- monoclinic HfO₂, Mg_{Hf}-Cuᵢ associate, charge 0, spin 1/2, about C1 symmetry, nucleus: O with 1 Cu at 1.93 Å and 3 Hf at 2.12 to 2.19 Å, 1.93 Å from the atom with the most spin: r2SCAN on HSE06 geometries (remark: in a test radical the isotropic part was over 25% off the all-electron value) isotropic ¹⁷O hyperfine coupling a -33.7 MHz, axial ¹⁷O hyperfine coupling b (A∥ = a + 2b) -16.4 MHz
- α-Al₂O₃ (R3̄c), Ca_{Al}-F_{O} associate, charge -1, spin 1/2, about C1 symmetry, nucleus: O with 4 Al at 1.82 to 2.04 Å, 2.03 Å from the atom with the most spin: PBEsol on HSE06 geometries (remark: this charge is never the stable one) isotropic ¹⁷O hyperfine coupling a -149 MHz, axial ¹⁷O hyperfine coupling b (A∥ = a + 2b) -9.27 MHz, quadrupole coupling eQVzz/h of ¹⁷O 2.36 MHz, net spin on the atom (in its Voronoi cell) 0.093 electrons